With r2SCAN, we obtain for S substituting for Si at the (101) twin boundary in C54 TiSi2 (1.24 solute atoms per nm², with a the shortest axis and c the longest) (remark: the solute's site lies off the boundary plane) a shortest sulfur-titanium distance of 2.43 Å, a shortest sulfur-silicon distance of 2.68 Å, a Bader charge of the S solute of -1.17 e and an expansion normal to the boundary relative to the clean boundary of 0.04 Å.